Relaxed structures from a DFT study of these cases:
- a C dangling bond (backed by three Si) with added SH near the interface of SiO2 on the polar faces of 4H-SiC
- a C dangling bond (backed by three Si) near the interface of SiO2 on the polar faces of 4H-SiC

They can include metastable forms and reference structures, such as a clean host or a free molecule. Learned potentials proposed many of the starting structures, and made any amorphous part.

A periodic cell (C91H8O63SSi120, charge +3, net moment 1 μB), relaxed in r2SCAN:
283
Lattice="11.0972 0 0 -0.4268 11.089 0 -0.8096 0.6209 25.9901" pbc="T T T"
C 4.061 4.674 0.489
C 4.933 1.668 0.647
C 3.157 7.663 0.561
C 7.954 1.099 0.735
C 0.983 5.338 0.735
C 6.167 6.908 0.69
C 8.268 9.099 0.695
C 2.3 10.604 0.742
C 10.839 0.184 0.765
C 1.883 2.427 0.759
C 10.003 3.115 0.796
C 7.037 3.947 0.77
C 9.202 6.137 0.771
C 5.289 9.864 0.784
C 0.145 8.35 0.866
Si 3.628 2.939 1.223
Si 2.769 5.892 1.156
Si 6.585 2.228 1.346
Si 5.734 5.178 1.28
Si 7.849 7.384 1.333
Si 4.873 8.127 1.306
Si 7.012 10.385 1.275
Si 1.455 0.713 1.382
Si 0.605 3.614 1.394
Si 8.736 4.365 1.392
Si 1.94 8.869 1.357
Si 9.938 9.595 1.399
Si 4.024 11.089 1.36
Si 9.618 1.43 1.503
Si -0.219 6.577 1.494
C 2.754 5.882 3.119
C 6.593 2.194 3.234
C 3.62 2.935 3.159
C 5.728 5.151 3.188
C 7.881 7.36 3.22
C 4.874 8.108 3.201
C 1.909 8.84 3.234
C 7.03 10.356 3.193
C 4.028 11.074 3.242
C 1.466 0.707 3.262
C 9.597 1.433 3.337
C 0.618 3.645 3.27
C 8.736 4.406 3.261
C -0.22 6.604 3.316
C 9.996 9.568 3.267
Si 5.305 3.428 3.84
Si 2.342 4.163 3.821
Si 4.449 6.379 3.819
Si 6.586 8.611 3.827
Si 6.163 0.472 3.861
Si 3.182 1.219 3.859
Si 0.207 1.932 3.928
Si 8.291 2.676 3.892
Si 10.442 4.87 3.909
Si 7.432 5.638 3.851
Si 1.509 7.106 3.861
Si 9.575 7.848 3.894
Si 3.613 9.346 3.868
Si 0.62 10.069 3.884
Si 8.716 10.799 3.908
C 5.312 3.411 5.744
C 2.344 4.155 5.737
C 7.442 5.628 5.745
C 4.455 6.373 5.726
C 6.59 8.595 5.731
C 6.169 0.448 5.755
C 3.184 1.202 5.763
C 0.201 1.926 5.802
C 8.296 2.665 5.774
C 10.443 4.877 5.782
C 1.497 7.103 5.753
C 9.585 7.839 5.773
C 3.61 9.333 5.761
C 0.624 10.058 5.777
C 8.723 10.787 5.786
Si 1.485 0.696 6.411
Si 9.579 1.427 6.395
Si 6.585 2.166 6.383
Si 3.615 2.919 6.392
Si 0.642 3.655 6.392
Si 8.726 4.391 6.38
Si 5.731 5.138 6.364
Si 2.768 5.87 6.388
Si -0.213 6.607 6.379
Si 7.865 7.356 6.366
Si 4.888 8.093 6.374
Si 1.912 8.826 6.396
Si 10.014 9.562 6.406
Si 7.015 10.306 6.399
Si 4.039 11.054 6.395
C 5.727 5.136 8.249
C 7.862 7.357 8.243
C 1.48 0.694 8.3
C 9.576 1.416 8.271
C 6.581 2.149 8.267
C 3.614 2.909 8.293
C 0.645 3.652 8.273
C 8.729 4.382 8.259
C 2.761 5.866 8.286
C -0.211 6.606 8.255
C 4.888 8.087 8.27
C 1.909 8.82 8.286
C 10.013 9.561 8.289
C 7.014 10.303 8.292
C 4.035 11.044 8.293
Si 9.166 6.136 8.839
Si 7.876 0.936 8.932
Si 1.915 2.42 8.941
Si 10.04 3.128 8.87
Si 6.992 3.877 8.851
Si 4.037 4.628 8.932
Si 1.059 5.368 8.927
Si 6.168 6.851 8.9
Si 3.194 7.586 8.929
Si 0.203 8.322 8.915
Si 8.301 9.066 8.915
Si 5.312 9.802 8.934
Si 2.336 10.542 8.928
Si -0.659 11.287 8.925
Si 4.886 1.67 8.954
C 10.053 3.107 10.737
C 6.982 3.862 10.701
C 9.162 6.136 10.687
C 7.879 0.937 10.84
C 1.908 2.427 10.843
C 4.038 4.626 10.836
C 1.054 5.359 10.833
C 6.166 6.845 10.794
C 3.195 7.583 10.833
C 0.194 8.311 10.803
C 8.297 9.059 10.806
C 5.31 9.798 10.836
C 2.327 10.539 10.813
C -0.669 11.292 10.814
C 4.88 1.665 10.88
Si 8.716 4.383 11.125
Si 1.469 0.695 11.434
Si 5.765 5.114 11.415
Si -0.261 6.579 11.424
Si 7.876 7.319 11.411
Si 1.893 8.818 11.444
Si 10.008 9.561 11.424
Si 9.58 1.44 11.493
Si 6.602 2.18 11.481
Si 3.599 2.921 11.529
Si 0.601 3.642 11.489
Si 2.762 5.863 11.484
Si 4.898 8.078 11.49
Si 7.018 10.295 11.465
Si 4.017 11.014 11.503
C 8.757 4.325 12.849
C 1.482 0.682 13.282
C 5.827 5.079 13.287
C -0.279 6.536 13.318
C 7.91 7.267 13.297
C 1.883 8.799 13.31
C 10.021 9.56 13.286
C 7.029 10.276 13.343
C 6.624 2.175 13.408
C 0.571 3.629 13.425
C 2.79 5.864 13.382
C 4.927 8.055 13.421
C 4.021 10.979 13.413
C 9.588 1.449 13.461
C 3.589 2.926 13.48
Si 7.637 5.445 13.836
Si 8.353 2.883 13.927
Si 10.198 4.802 13.89
Si 1.42 7.082 13.934
Si 9.598 7.82 13.882
Si 0.618 10.053 13.915
Si 6.169 0.421 13.993
Si 3.166 1.153 13.995
Si 0.23 1.88 14.031
Si 5.35 3.417 14.001
Si 4.557 6.303 13.962
Si 6.663 8.529 13.997
Si 8.728 10.774 13.981
Si 2.245 4.202 14.079
Si 3.556 9.217 14.07
C 8.713 4.421 15.176
H 1.252 7.157 15.378
O 9.542 7.938 15.504
O 2.963 1.023 15.616
O 5.524 3.625 15.62
O 4.804 6.156 15.579
O 6.992 8.544 15.617
O 0.671 10.217 15.55
O 8.732 10.497 15.602
O 5.632 11.456 15.594
O 0.446 1.668 15.676
O 1.969 4.475 15.677
O 3.329 8.913 15.669
Si 8.484 8.985 16.182
Si 1.537 0.543 16.256
H 8.688 4.465 16.263
Si 5.182 4.906 16.564
H 10.43 1.764 17.133
Si 2.379 5.107 17.132
O 2.422 6.721 17.105
Si 3.081 8.208 17.139
Si 6.24 0.664 17.164
O 7.464 1.704 17.296
O 3.862 4.544 17.414
O 4.899 1.362 17.744
O 6.263 5.263 17.696
O 8.745 8.888 17.742
O 4.546 8.117 17.794
O 1.218 11.483 17.844
O 6.107 10.319 17.867
O 10.024 1.457 17.953
O 2.091 9.083 18.064
O 1.481 4.524 18.34
Si 8.607 2.065 18.384
O 8.697 3.686 18.52
O 8.924 6.384 18.703
Si 5.58 9 18.66
Si 1.458 10.288 18.942
Si 8.382 7.891 18.967
Si 4.541 2.139 19.124
O 6.772 7.999 19.093
O 2.964 2.478 19.166
Si 5.862 4.979 19.29
O 5.451 3.423 19.39
Si 8.68 4.981 19.497
Si 1.869 3.564 19.608
O 0.025 9.967 19.602
O 8.159 1.323 19.756
H 4.816 5.872 19.777
O 4.824 9.509 19.978
O 0.5 2.88 20.144
O 7.214 5.138 20.167
O 2.462 10.615 20.188
O 4.936 1.112 20.3
O 9.079 8.456 20.299
O 9.777 4.75 20.655
Si 4.018 10.712 20.666
Si -0.992 9.594 20.794
O 2.494 4.411 20.867
Si 8.656 1.04 21.26
Si -0.53 3.471 21.262
O 9.232 10.847 21.338
O 1.103 6.476 21.565
O 9.523 2.337 21.721
O -0.113 8.923 22.002
Si 1.68 5.048 22.11
O 7.324 0.833 22.188
O 4.462 10.616 22.225
O 0.411 4.068 22.465
Si 0.399 7.51 22.573
Si 5.562 11.504 23.022
O -0.946 6.743 23.159
O 2.52 5.31 23.47
O 1.571 7.766 23.681
O 5.184 1.586 23.761
O 8.788 4.562 24.116
O 9.776 2.202 24.335
O 4.304 3.759 24.316
O 5.005 6.124 24.261
O 6.762 8.301 24.307
O 4.084 8.456 24.305
O 2.266 10.166 24.271
O 8.592 10.614 24.305
O 6.05 10.686 24.331
O -0.046 11.39 24.323
O 2.622 1.672 24.381
Si 9.676 5.9 24.436
Si 3.687 5.195 24.578
H 9.631 9.351 24.556
Si 4.108 2.243 24.737
Si 2.519 8.625 24.656
Si 5.36 7.604 24.807
Si 7.256 9.786 24.838
Si 10.026 0.714 24.887
Si 1.47 11.407 24.879
Si 8.756 3.226 25.057
S -0.489 8.638 25.171
O 7.437 2.193 25.329
O -0.047 5.656 25.308
O 8.633 6.822 25.347
H 0.984 3.064 25.655
H 6.25 4.547 25.664
H 4.453 10.505 25.682

A periodic cell (C91H8O63SSi120, charge +1, net moment 1 μB), relaxed in r2SCAN:
283
Lattice="11.0972 0 0 -0.4268 11.089 0 -0.8096 0.6209 25.9901" pbc="T T T"
C 4.062 4.672 0.494
C 3.157 7.66 0.567
C 7.955 1.095 0.743
C 4.937 1.665 0.652
C 0.986 5.335 0.743
C 6.168 6.905 0.696
C 8.269 9.095 0.699
C 2.302 10.6 0.748
C 10.842 0.179 0.769
C 1.885 2.423 0.764
C 10.007 3.113 0.8
C 7.039 3.944 0.775
C 9.202 6.134 0.779
C 5.292 9.86 0.788
C 0.147 8.347 0.875
Si 3.63 2.934 1.235
Si 2.77 5.888 1.171
Si 5.738 5.174 1.293
Si 7.851 7.379 1.345
Si 4.875 8.124 1.319
Si 7.015 10.381 1.288
Si 1.459 0.709 1.394
Si 6.591 2.224 1.358
Si 0.609 3.61 1.405
Si 8.738 4.361 1.405
Si 1.942 8.865 1.371
Si 9.94 9.59 1.411
Si 4.029 11.085 1.371
Si 9.62 1.425 1.512
Si -0.218 6.57 1.504
C 2.755 5.88 3.123
C 6.594 2.192 3.239
C 3.622 2.933 3.163
C 5.729 5.149 3.192
C 7.882 7.358 3.224
C 4.875 8.105 3.206
C 1.911 8.837 3.24
C 7.031 10.353 3.197
C 4.03 11.071 3.246
C 1.468 0.704 3.266
C 9.599 1.43 3.339
C 0.619 3.643 3.274
C 8.738 4.403 3.266
C -0.219 6.601 3.32
C 9.997 9.565 3.271
Si 2.346 4.158 3.831
Si 4.452 6.376 3.831
Si 6.589 8.607 3.839
Si 6.167 0.469 3.872
Si 3.186 1.215 3.869
Si 0.21 1.928 3.937
Si 8.294 2.671 3.903
Si 5.309 3.424 3.852
Si 10.445 4.865 3.921
Si 7.435 5.634 3.863
Si 1.511 7.102 3.872
Si 9.576 7.844 3.905
Si 3.616 9.343 3.879
Si 0.622 10.065 3.894
Si 8.719 10.795 3.918
C 5.313 3.411 5.747
C 2.344 4.154 5.738
C 7.442 5.627 5.748
C 4.455 6.372 5.731
C 6.59 8.594 5.735
C 6.169 0.448 5.759
C 3.184 1.202 5.766
C 0.201 1.925 5.803
C 8.297 2.664 5.777
C 10.443 4.876 5.785
C 1.496 7.101 5.756
C 9.585 7.837 5.777
C 3.61 9.332 5.766
C 0.623 10.057 5.78
C 8.723 10.786 5.788
Si 1.483 0.696 6.419
Si 9.579 1.426 6.403
Si 6.585 2.167 6.391
Si 3.614 2.921 6.4
Si 0.643 3.655 6.399
Si 8.725 4.39 6.39
Si 5.73 5.139 6.373
Si 2.766 5.87 6.397
Si -0.215 6.607 6.388
Si 7.864 7.356 6.376
Si 4.887 8.093 6.383
Si 1.91 8.826 6.405
Si 10.011 9.561 6.414
Si 7.013 10.306 6.408
Si 4.038 11.055 6.404
C 7.863 7.355 8.246
C 1.48 0.693 8.301
C 9.577 1.415 8.268
C 6.582 2.15 8.269
C 3.615 2.909 8.293
C 0.646 3.651 8.27
C 8.731 4.381 8.26
C 5.728 5.134 8.252
C 2.761 5.864 8.288
C -0.211 6.605 8.257
C 4.888 8.086 8.273
C 1.908 8.819 8.288
C 10.013 9.559 8.291
C 7.015 10.302 8.294
C 4.036 11.043 8.295
Si 9.163 6.136 8.844
Si 7.874 0.939 8.931
Si 1.912 2.422 8.94
Si 10.04 3.128 8.868
Si 6.993 3.88 8.855
Si 4.035 4.63 8.933
Si 1.055 5.368 8.927
Si 6.165 6.852 8.904
Si 3.191 7.587 8.931
Si 0.199 8.323 8.918
Si 8.298 9.067 8.918
Si 5.31 9.805 8.936
Si 2.333 10.544 8.93
Si -0.664 11.289 8.925
Si 4.884 1.673 8.954
C 10.051 3.109 10.726
C 6.985 3.863 10.703
C 9.163 6.133 10.689
C 7.879 0.936 10.838
C 1.908 2.424 10.841
C 4.039 4.624 10.836
C 1.053 5.358 10.832
C 6.167 6.844 10.797
C 3.194 7.582 10.832
C 0.194 8.31 10.803
C 8.298 9.059 10.807
C 5.311 9.797 10.836
C 2.327 10.538 10.813
C -0.668 11.289 10.812
C 4.881 1.665 10.878
Si 8.732 4.368 11.125
Si 1.473 0.689 11.425
Si 5.772 5.106 11.41
Si -0.256 6.575 11.416
Si 7.883 7.312 11.407
Si 1.898 8.812 11.435
Si 10.014 9.557 11.415
Si 9.586 1.438 11.474
Si 6.606 2.176 11.47
Si 3.602 2.914 11.516
Si 0.604 3.635 11.473
Si 2.765 5.858 11.473
Si 4.903 8.073 11.481
Si 7.023 10.29 11.456
Si 4.022 11.01 11.493
C 8.738 4.345 12.848
C 1.477 0.685 13.279
C 5.816 5.086 13.29
C -0.284 6.54 13.314
C 7.902 7.277 13.3
C 1.88 8.803 13.306
C 10.016 9.565 13.283
C 7.025 10.281 13.341
C 6.62 2.179 13.403
C 0.564 3.632 13.421
C 2.783 5.866 13.377
C 4.92 8.059 13.421
C 4.019 10.985 13.409
C 9.583 1.457 13.454
C 3.583 2.927 13.473
Si 7.637 5.445 13.822
Si 8.355 2.885 13.907
Si 10.196 4.8 13.874
Si 4.554 6.303 13.945
Si 1.421 7.08 13.916
Si 9.598 7.82 13.866
Si 0.619 10.05 13.898
Si 6.17 0.423 13.972
Si 3.165 1.152 13.976
Si 0.226 1.88 14.009
Si 5.348 3.415 13.981
Si 6.663 8.529 13.981
Si 3.558 9.218 14.048
Si 8.729 10.778 13.959
Si 2.246 4.198 14.054
C 8.72 4.415 15.173
H 1.257 7.157 15.362
O 9.542 7.942 15.497
O 0.673 10.212 15.543
O 6.061 0.374 15.584
O 2.961 1.029 15.607
O 5.509 3.618 15.613
O 4.786 6.159 15.576
O 6.987 8.553 15.614
O 8.731 10.507 15.593
O 0.434 1.663 15.668
O 1.986 4.467 15.67
O 3.333 8.924 15.664
Si 1.534 0.544 16.23
Si 8.484 8.992 16.157
H 8.701 4.454 16.259
Si 5.177 4.904 16.541
Si 6.231 0.674 17.144
H 10.403 1.716 17.08
Si 2.386 5.107 17.111
O 2.422 6.722 17.111
Si 3.079 8.211 17.116
O 7.451 1.716 17.306
O 3.869 4.551 17.423
O 4.891 1.375 17.734
O 6.263 5.258 17.68
O 8.743 8.898 17.726
O 4.539 8.123 17.795
O 1.217 11.484 17.828
O 10.022 1.467 17.935
O 6.093 10.337 17.872
O 2.092 9.079 18.061
O 1.487 4.531 18.33
Si 8.608 2.068 18.375
O 8.698 3.688 18.533
Si 5.576 9.008 18.647
O 8.924 6.392 18.705
Si 8.381 7.905 18.946
Si 1.463 10.294 18.921
Si 4.539 2.147 19.113
O 6.772 8.01 19.083
O 2.961 2.48 19.176
Si 5.855 4.986 19.267
O 5.444 3.431 19.398
Si 8.672 4.99 19.495
Si 1.867 3.576 19.598
O 0.036 9.976 19.604
O 8.175 1.325 19.754
H 4.813 5.882 19.757
O 4.832 9.509 19.981
O 0.493 2.899 20.137
O 7.202 5.15 20.156
O 2.469 10.623 20.171
O 4.943 1.116 20.287
O 9.078 8.47 20.283
O 9.763 4.761 20.663
Si 4.024 10.718 20.655
Si -0.987 9.598 20.787
O 2.491 4.419 20.864
Si 8.662 1.043 21.259
Si -0.534 3.483 21.259
O 9.24 10.851 21.339
O 1.099 6.479 21.57
O 9.526 2.342 21.721
O -0.12 8.918 21.999
Si 1.681 5.052 22.113
O 7.327 0.837 22.183
O 4.462 10.629 22.217
O 0.411 4.072 22.462
Si 0.394 7.51 22.583
Si 5.565 11.508 23.023
O -0.948 6.739 23.164
O 2.524 5.31 23.47
O 1.573 7.767 23.68
O 5.188 1.589 23.763
O 8.798 4.555 24.117
O 9.777 2.198 24.339
O 4.296 3.755 24.314
O 5.002 6.123 24.264
O 6.756 8.302 24.309
O 4.081 8.45 24.308
O 2.264 10.162 24.274
O 8.589 10.617 24.308
O 6.052 10.682 24.322
O -0.043 11.395 24.325
O 2.63 1.662 24.383
Si 9.676 5.898 24.449
Si 3.686 5.192 24.591
H 9.627 9.336 24.568
Si 4.112 2.241 24.749
Si 2.517 8.621 24.669
Si 5.358 7.601 24.819
Si 7.256 9.785 24.847
Si 10.028 0.71 24.898
Si 1.472 11.402 24.891
Si 8.76 3.223 25.068
S -0.483 8.641 25.181
O 7.439 2.193 25.33
O -0.043 5.657 25.311
O 8.623 6.81 25.35
H 0.986 3.06 25.66
H 6.254 4.545 25.67
H 4.454 10.502 25.687

A periodic cell (C91H8O63SSi120, charge +2), relaxed in r2SCAN:
283
Lattice="11.0972 0 0 -0.4268 11.089 0 -0.8096 0.6209 25.9901" pbc="T T T"
C 4.061 4.667 0.491
C 3.15 7.657 0.562
C 7.95 1.088 0.741
C 4.935 1.663 0.653
C 0.974 5.33 0.736
C 6.161 6.903 0.692
C 8.273 9.088 0.699
C 2.299 10.597 0.739
C 10.844 0.175 0.765
C 1.882 2.421 0.76
C 9.998 3.109 0.792
C 7.035 3.938 0.778
C 9.19 6.117 0.779
C 5.289 9.855 0.78
C 0.131 8.333 0.883
Si 3.627 2.931 1.227
Si 2.767 5.882 1.16
Si 5.734 5.171 1.287
Si 7.846 7.376 1.338
Si 4.87 8.121 1.311
Si 7.015 10.371 1.273
Si 1.454 0.705 1.384
Si 6.587 2.217 1.357
Si 0.601 3.603 1.395
Si 8.731 4.347 1.408
Si 1.931 8.864 1.353
Si 9.94 9.591 1.415
Si 4.025 11.081 1.361
Si 9.619 1.417 1.501
Si -0.228 6.574 1.498
C 2.748 5.875 3.117
C 6.591 2.187 3.241
C 3.618 2.929 3.161
C 5.724 5.145 3.19
C 7.877 7.353 3.223
C 4.869 8.101 3.202
C 1.903 8.832 3.232
C 7.026 10.348 3.192
C 4.026 11.066 3.241
C 1.466 0.701 3.263
C 9.596 1.426 3.335
C 0.614 3.638 3.269
C 8.733 4.396 3.271
C -0.227 6.593 3.319
C 9.992 9.563 3.277
Si 5.303 3.421 3.846
Si 2.34 4.154 3.823
Si 4.446 6.372 3.822
Si 6.584 8.604 3.831
Si 6.162 0.463 3.865
Si 3.181 1.212 3.862
Si 0.206 1.924 3.93
Si 8.289 2.665 3.9
Si 10.44 4.861 3.916
Si 7.429 5.631 3.858
Si 1.503 7.099 3.862
Si 9.571 7.841 3.9
Si 3.61 9.34 3.869
Si 0.617 10.064 3.89
Si 8.712 10.792 3.913
C 5.309 3.406 5.746
C 2.34 4.15 5.737
C 7.438 5.622 5.748
C 4.451 6.368 5.727
C 6.586 8.59 5.732
C 6.165 0.442 5.756
C 3.181 1.198 5.764
C 0.198 1.92 5.802
C 8.292 2.658 5.777
C 10.439 4.871 5.785
C 1.492 7.097 5.752
C 9.581 7.833 5.776
C 3.606 9.328 5.761
C 0.621 10.053 5.78
C 8.719 10.782 5.788
Si 1.481 0.692 6.414
Si 9.576 1.421 6.399
Si 6.581 2.161 6.387
Si 3.611 2.916 6.395
Si 0.639 3.65 6.394
Si 8.722 4.385 6.385
Si 5.726 5.134 6.368
Si 2.763 5.865 6.39
Si -0.218 6.602 6.382
Si 7.86 7.351 6.371
Si 4.883 8.088 6.375
Si 1.908 8.821 6.399
Si 10.009 9.557 6.409
Si 7.01 10.301 6.403
Si 4.035 11.05 6.398
C 7.859 7.353 8.244
C 1.476 0.691 8.3
C 9.573 1.412 8.269
C 6.577 2.146 8.268
C 3.61 2.906 8.293
C 0.641 3.648 8.271
C 8.726 4.378 8.259
C 5.723 5.132 8.25
C 2.757 5.862 8.286
C -0.215 6.603 8.255
C 4.884 8.084 8.269
C 1.905 8.817 8.286
C 10.009 9.557 8.29
C 7.01 10.299 8.293
C 4.032 11.041 8.294
Si 9.161 6.133 8.841
Si 7.871 0.935 8.931
Si 1.91 2.418 8.941
Si 10.036 3.125 8.869
Si 6.988 3.874 8.853
Si 4.032 4.626 8.932
Si 1.053 5.365 8.926
Si 6.162 6.848 8.901
Si 3.189 7.583 8.929
Si 0.198 8.319 8.915
Si 8.295 9.064 8.916
Si 5.307 9.801 8.934
Si 2.331 10.54 8.929
Si -0.665 11.285 8.924
Si 4.881 1.669 8.953
C 10.049 3.107 10.73
C 6.979 3.862 10.702
C 9.159 6.134 10.687
C 7.875 0.936 10.839
C 1.904 2.425 10.842
C 4.034 4.624 10.836
C 1.05 5.358 10.832
C 6.162 6.844 10.794
C 3.19 7.582 10.832
C 0.19 8.31 10.802
C 8.293 9.058 10.806
C 5.306 9.797 10.835
C 2.323 10.538 10.813
C -0.672 11.29 10.812
C 4.876 1.664 10.879
Si 8.72 4.374 11.125
Si 1.467 0.692 11.43
Si 5.764 5.109 11.413
Si -0.264 6.577 11.42
Si 7.875 7.315 11.409
Si 1.891 8.815 11.44
Si 10.006 9.559 11.42
Si 9.579 1.439 11.483
Si 6.6 2.177 11.476
Si 3.596 2.917 11.523
Si 0.598 3.639 11.482
Si 2.759 5.86 11.479
Si 4.896 8.075 11.485
Si 7.016 10.292 11.46
Si 4.015 11.012 11.498
C 8.742 4.336 12.848
C 1.476 0.684 13.28
C 5.817 5.084 13.288
C -0.286 6.539 13.316
C 7.902 7.273 13.298
C 1.876 8.802 13.308
C 10.015 9.563 13.284
C 7.023 10.279 13.341
C 6.618 2.178 13.405
C 0.563 3.632 13.423
C 2.782 5.865 13.38
C 4.919 8.057 13.42
C 4.016 10.983 13.411
C 9.582 1.454 13.456
C 3.582 2.927 13.477
Si 7.633 5.445 13.829
Si 8.35 2.885 13.917
Si 10.192 4.801 13.882
Si 1.416 7.082 13.925
Si 9.593 7.821 13.874
Si 0.615 10.053 13.908
Si 6.165 0.423 13.983
Si 3.162 1.154 13.984
Si 0.224 1.881 14.02
Si 5.344 3.417 13.991
Si 4.551 6.303 13.954
Si 6.658 8.53 13.988
Si 8.725 10.778 13.968
Si 2.241 4.201 14.068
Si 3.553 9.218 14.059
C 8.712 4.419 15.175
H 1.25 7.157 15.37
O 9.537 7.942 15.5
O 0.669 10.217 15.547
O 6.057 0.377 15.59
O 2.959 1.029 15.61
O 5.512 3.624 15.616
O 4.793 6.16 15.577
O 6.984 8.551 15.614
O 8.727 10.505 15.595
O 0.437 1.668 15.672
O 1.974 4.473 15.675
O 3.326 8.92 15.665
Si 1.534 0.547 16.244
Si 8.479 8.992 16.167
H 8.69 4.46 16.261
Si 5.178 4.908 16.553
H 10.412 1.74 17.11
Si 2.381 5.111 17.123
O 2.42 6.726 17.107
Si 3.076 8.215 17.128
Si 6.234 0.676 17.156
O 7.457 1.716 17.302
O 3.864 4.552 17.419
O 4.894 1.376 17.741
O 6.263 5.264 17.686
O 8.738 8.899 17.731
O 4.538 8.127 17.794
O 1.222 11.491 17.835
O 10.02 1.466 17.95
O 6.097 10.334 17.869
O 2.088 9.087 18.062
O 1.485 4.534 18.339
Si 8.605 2.075 18.383
O 8.701 3.696 18.524
O 8.925 6.397 18.703
Si 5.574 9.01 18.653
Si 1.461 10.299 18.933
Si 8.376 7.905 18.954
Si 4.542 2.149 19.123
O 6.766 8.007 19.082
O 2.965 2.491 19.181
Si 5.862 4.987 19.279
O 5.452 3.431 19.394
Si 8.68 4.994 19.496
Si 1.87 3.581 19.61
O 0.025 9.984 19.593
O 8.161 1.341 19.759
H 4.817 5.881 19.767
O 4.826 9.514 19.98
O 0.501 2.899 20.15
O 7.211 5.15 20.161
O 2.465 10.623 20.182
O 4.94 1.119 20.295
O 9.067 8.478 20.286
O 9.776 4.768 20.658
Si 4.022 10.72 20.666
Si -0.997 9.61 20.78
O 2.491 4.434 20.871
Si 8.659 1.055 21.262
Si -0.53 3.489 21.266
O 9.238 10.866 21.328
O 1.102 6.495 21.584
O 9.523 2.354 21.722
O -0.121 8.924 21.977
Si 1.683 5.065 22.121
O 7.329 0.841 22.189
O 4.467 10.627 22.225
O 0.412 4.087 22.47
Si 0.364 7.52 22.574
Si 5.58 11.491 23.035
O 10.13 6.74 23.172
O 2.528 5.337 23.476
O 1.497 7.789 23.728
O 5.208 1.569 23.788
O 8.776 4.526 24.091
O 9.763 2.184 24.337
O 4.296 3.749 24.303
O 5.022 6.107 24.271
O 6.769 8.279 24.312
O 4.069 8.417 24.287
O 2.275 10.165 24.273
O 6.079 10.648 24.318
O 8.618 10.601 24.318
O -0.023 11.445 24.301
O 2.645 1.665 24.38
Si 9.642 5.867 24.431
Si 3.696 5.189 24.586
Si 4.123 2.237 24.748
Si 2.516 8.625 24.666
Si 5.365 7.595 24.81
Si 7.304 9.761 24.831
Si 10.035 0.691 24.88
Si 1.477 11.409 24.877
Si 8.745 3.203 25.057
S -0.674 8.761 25.141
H 0.102 7.672 25.172
O 7.421 2.189 25.333
O -0.066 5.648 25.297
O 8.586 6.75 25.355
H 0.983 3.054 25.655
H 6.255 4.538 25.673
H 4.457 10.495 25.678
